{"compound": "cubic ferroferric oxide", "system": "pressurized to 15 GPa", "method": "r²SCAN", "lowest optical phonon at the zone centre (negative if imaginary) [cm⁻¹]": 130.3}
{"compound": "rhombohedral CdGa4Bi4Te", "space_group": "R3m", "method": "r²SCAN", "volume [Å³/atom]": 32.7}
{"compound": "tetragonal NaLaZrO4", "space_group": "P4/nmm", "method": "r²SCAN", "remark": "doubtful", "hole mass (harmonic mean over directions) [m_e]": 5.700}
{"compound": "triclinic ordered TaAs1.25P0.75", "space_group": "P1", "method": "LAK", "remark": "doubtful: it includes the strain energy of another functional's geometry", "energy of formation [eV/atom]": -0.49}
{"compound": "monoclinic Ag2Ga2SeSTe2", "space_group": "C2", "system": "+1% equibiaxial strain in (001), other strain components zero", "method": "GGA-PBEsol", "remark": "without LO-TO splitting", "top optical phonon [cm-1]": 302}
{"compound": "PdAlO2", "space_group": "P63/mmc", "method": "r²SCAN", "volume [Å³/atom]": 10.4}
{"compound": "tetragonal In2GaP3", "space_group": "I-4m2", "system": "pressurized to 4 GPa", "method": "r²SCAN", "change in volume [%]": -4.758}
{"compound": "trigonal YHf2N3", "space_group": "P-3m1", "method": "r²SCAN+SOC", "energy of formation [eV/atom]": -1.94}